crystal  space group  case  method  result
CaS3O10  P21/c  N on O's site, site 4e at 0.18 0.65 0.35  r2SCAN with HSE06 band edges  ZPL position for electron capture by a center of charge 0 4.98 eV; structural relaxation energy after a defect of charge 0 captures an electron 1.48 eV; average phonon energy for electron capture in charge state 0 91 meV; lower bound on the HR factor for electron capture at charge 0 16.2; classical electron capture barrier ΔEb (initial charge 0) 2.08 eV; luminescence band maximum for radiative capture of an electron by the defect with charge 0 3.51 eV
La4Si2O7Se3  I41/amd  V on La's site, site 16h at 0 0.01 0.33  HSE06  acceptor ionization energy (−/0) 0.88 eV; E_CBM - E(−/0) 2.45 eV; E(2−/−) - E_VBM 3.31 eV; E_CBM - E(2−/−) 0.02 eV
Li4 Nb1 O12 Ta3  R3  W replacing Nb (W(Nb))  HSE06  E(0/+) - E_VBM 4.04 eV; donor ionization energy (0/+) 1.15 eV; acceptor ionization energy (−/0) 4.39 eV; E_CBM - E(−/0) 0.79 eV
Th2Pd2In  P4/mbm  (100) surface, ending in Pd over Th  r²SCAN  E_vac − EF 3.82 eV